Computed values

Formula & Symmetry & Case & Functional & Remark & Result \\
\hline
gas-phase reaction SiH2(NMe2)2 + HF → SiHF(NMe2)2 + H2 & - & - & ωB97M-V//PBE0-D3(BJ) & not checked against measurements; the barrier from the reactants' complex may be much higher & apparent enthalpy barrier of the single step at 298 K, relative to infinitely separated reactants 95.5 kJ/mol; ΔG‡ (298 K, 1 bar), one step, relative to separated reactants 140 kJ/mol; ΔG‡ (500 K, 1 bar), one step, relative to separated reactants 172 kJ/mol; ΔG‡ (700 K, 1 bar), one step, relative to separated reactants 204 kJ/mol \\
borosilicate glass with an atomic ratio B:Si = 4:15 (modeled as Si30B8O72) & - & reaction B-O + NH3 → B-NH2 + H-O of one molecule with one B-O bond, at one 1.37 Å bond of the attacked BO3 unit, selected for low transition-state energy, the leaving O bridging 1 B and 1 Si at an angle of 124° & transition-state theory on r²SCAN+rVV10 & not checked against measurements; the glass is a bond-switching model; may be several orders of magnitude too high; no tunnelling or back reaction & lg k at 25 °C (rate constant k in s⁻¹, reactant molecule already beside the bond) -8.0; log₁₀ of the pseudo-first-order rate constant per bond in s⁻¹, in equilibrium with gas at 1 bar and 25 °C -8.0 \\
bixbyite In2O3 & Ia-3 & interstitial W & r2SCAN & the spin is unsure; a lower state may be missing & number of unpaired electrons in the +6 charge state 0.0; number of unpaired electrons in the +5 charge state 1; number of unpaired electrons in the +4 charge state 0.0 \\
zinc blende InP & F-43m, #216 & silver dopant on an indium site, -2 charge state, 1 × 10²⁰ defects per cm³, excluding phonon scattering by free carriers & HSE06 (partly with r²SCAN force constants) + T-matrix and Boltzmann transport & the same calculation in r2SCAN missed its lab check on dopants that give free carriers; the defect's scattering is probably a little low; the change in the bonds probably reaches beyond the atoms calculated & κ_L (300 K, defect IFC perturbation only) 32.2 W/mK \\
a 6-layer stack of BN in Ab Bc Ca Ab Bc Ca stacking & - & sites lettered from the bottom, anions in capitals & r²SCAN+rVV10 & - & distance between neighboring atomic planes at the interface of layers 1 and 2 from the bottom 3.277 Å; distance between neighboring atomic planes at the interface of layers 2 and 3 from the bottom 3.263 Å; distance between neighboring atomic planes at the interface of layers 3 and 4 from the bottom 3.261 Å; distance between neighboring atomic planes at the interface of layers 4 and 5 from the bottom 3.263 Å; distance between neighboring atomic planes at the interface of layers 5 and 6 from the bottom 3.277 Å \\
oxygen vacancy in amorphous Ga–Zn–O (Ga:Zn = 2:1) & - & N = 168 atoms, sample 5, E_F − E_CBM = 0, with respect to ½O2 & r2SCAN & a learned potential made the glass; not checked against measurements & E_form (q = +2, most stable site) 3.08 eV \\
baddeleyite-type HfO2 & - & fluorine dopant on an oxygen site complexed with hydrogen at an interstitial site, at the O site with 3 Hf neighbors (average distance 2.08 Å), spin moment 1 μB in the +1 charge state and 0 μB in the 0 charge state, with the +1 charge state in a metastable structure & DD-r²SCAN & one charge is never the lowest (negative U) & total mass-weighted distortion ΔQ (+1/0) 3.79 amu^½ Å; largest atomic displacement between the +1 and 0 charge states 0.86 Å \\
isolated neutral Li–Tl diatomic system & - & b = 0 trajectory on the lowest electronic state found, as a function of relative translational energy & scalar-relativistic ωB97M-V & not checked against measurements; lacks spin-orbit coupling, which matters here & distance of closest approach at 1 eV 1.929 Å; distance of closest approach at 3 eV 1.674 Å; distance of closest approach at 10 eV 1.358 Å; distance of closest approach at 30 eV 1.072 Å; distance of closest approach at 100 eV 0.790 Å \\
a proton bound to O at the 180° domain wall on (100) in polar orthorhombic (Pca21) HfO2 & - & with the tetragonal pattern kept and the polar layers in register, charge +1, defect at (0.25, 0.75, 0.25) of the non-polar parent's cell, 3-fold O site, one defect per 51 Å² of wall & r²SCAN+rVV10 & - & shortest bond distance around H at the energetically preferred domain-wall site 0.97 Å; q_Bader(H) at the most stable domain-wall site 0.57 e; shortest hydrogen bond in the energetically preferred domain 0.97 Å; AIM charge of H (Bader partitioning) in the domain of lowest energy 0.57 e \\
gas-phase bond fission of SiHCl3 yielding SiHCl2 + Cl & - & - & CCSD(T)//ωB97X-D3(BJ) & not checked against measurements & BDE at 0 K 4.73 eV \\
gas-phase dissociative electron attachment e⁻ + GeMe2Br2 → GeMe2Br⁻ + Br & - & - & B2GP-PLYP-D3(BJ)//ωB97X-D3(BJ) & not checked against measurements & thermochemical onset at 0 K 1.58 eV \\
B1 MgO & - & nitrogen at an interstitial site, in the energetically most favorable arrangement on its migration route & r2SCAN & a rival form or path lies close; not checked against measurements & lowest of the three principal elastic dipole components, charge -1, Fermi level pinned to the VBM (positive = lattice dilation) 10.8 eV; median eigenvalue of P_ij for q = -1 and E_F = E_v (positive = lattice expansion) 22.4 eV; highest elastic dipole principal value for the defect with charge -1, Fermi level at the top of the valence band (expansion positive) 23.0 eV \\
perovskite SrTiO3 supercell of 4 formula units with 1 Sr replaced by Bi and another 1 by Na & - & lowest-energy configuration found, zero stress, space group Pm & HSE06 on r²SCAN+rVV10 geometries & not checked against measurements & computed band-gap energy 3.86 eV \\
[Cr(HO2)2(H2O)4]⁺(aq) & - & octahedral, quartet, ligand bound by 2 O, protonated at O ×2; ligand, in any protonation state: peroxide & B3LYP-D4/C-PCM with no outer waters & - & O–H bond length for the most positively charged H 0.973 Å; zero-point vibrational energy (ZPVE) 354.1 kJ/mol; ligancy of Cr 6 \\
α-cristobalite SiO2(101) with 4.9 single silanols per nm² & - & Cl atom (in Cl3H2MoN; bonded to Mo; accepting 2 H bonds from O) of the adsorbed product of the step O-MoCl4* + NH3 → O-MoCl3(NH2)* + HCl (earlier: MoCl5 binds at O-H and loses Cl as HCl), coverage 0.61 per nm² & r²SCAN ΔSCF on r²SCAN+rVV10 geometries & its lab check passed, but had no case like this; the product may have lower forms & Cl 2p3/2 core ionization energy (relative to the vacuum level of the surface with no adsorbate, calibrated using one experimental peak) 204.54 eV \\
elementary step CH3F* → CH3* + F* on the Si-terminated (011) surface of IrSi (axes b < a < c) & - & - & RPBE//rev-vdW-DF2 & not checked against measurements & Δ_rE for separately adsorbed species -2.65 eV \\
SiH4 on GaN(10-10) with every surface Ga bonded to one F and every surface N bonded to one H & - & not dissociated, surface concentration 1.01E14 cm-2 & RPBE-D3//r²SCAN+rVV10 & not checked against measurements & adsorption energy (negative if bound) -0.29 eV \\
O3≡Ge• dangling bond near the GeO2/Ge(001) interface & - & 3.7 Å into the amorphous GeO2 from interface 2, total charge 0, reaction: Ge• + H2 → Ge-H + H & RPBE & one path at one site in one model; not checked against measurements & E_TS − E_IS 1.56 eV; activation energy of the reverse reaction 0.18 eV; ΔE = E_final − E_initial 1.37 eV \\
gas-phase dissociation MoCpMe2⁺ → MoMe2⁺ + Cp & - & - & ωB97M-V//ωB97X-D3(BJ) & not checked against measurements; a ground state's spin is unsure & ΔE of dissociation at 0 K 4.42 eV \\
aqueous conversion of [SrCl(OH)(H2O)5] (pentagonal bipyramidal, singlet) to [SrCl(OH)(H2O)4] (octahedral, singlet) & - & water in the balanced reaction taken as liquid & ωB97M-V/SMD//B3LYP-D4 with 12 explicit outer waters and a learned potential's vibrations & not checked against measurements; unsure by about 10 kJ/mol & Gibbs energy change under standard-state conditions at 25 °C 7.0 kJ/mol \\
gas-phase dissociative electron attachment e⁻ + IrCp(CO)(PH3) → Ir(CO)(PH3) + Cp⁻ & - & - & B2GP-PLYP-D3(BJ)//ωB97X-D3(BJ) & not checked against measurements & thermochemical onset at 0 K 2.34 eV \\
initially bare cubic TaN(100), after replacing 10.4 N per nm² by O & - & reaction N(surface) + 1/2 O2(g) → O(surface) + 1/2 N2(g), 0.77 nm² cell & RPBE//r²SCAN+rVV10 & not checked against measurements; a rebuilt layer, which a real surface needn't reach; the starting surface has a lower form & average ΔE of reaction over the coverage range from zero to the present coverage -2.86 eV \\
pristine Ru(0001) & - & reaction [C4H9S]* + MoO2Cl2 → Cl* + [C4H9S]MoO2Cl* at a full inhibitor layer of butanethiol (bound by BuSH → C4H9S* + ½ H2; 5.7 per nm²), less one molecule per cell,, 1.57 nm² surface unit cell & r²SCAN+rVV10 & not checked against measurements; the separated products may be too high & energy of the separated products relative to the separated reactants 1.23 eV \\
amorphous Si3N4 with 4.3×10¹⁴ cm⁻² NH2 and 4.3×10¹⁴ cm⁻² NH & - & reaction [C5H9O2]* + MoO2Cl2 → Cl* + [C5H9O2]MoO2Cl at a full inhibitor layer of pivalic acid (bound by tBuCOOH + NH2* → C5H9O2* + NH3; 3.4 per nm²), less one molecule per cell,, 1.16 nm² surface unit cell & rev-vdW-DF2//r²SCAN+rVV10 & not checked against measurements; its edge-sharing tetrahedra may be unusually reactive; one patch of a glass that a learned potential made; the slab has a lower form & reaction energy before product desorption, relative to the separated reactants -0.11 eV; energy of the separated products relative to the separated reactants 0.29 eV \\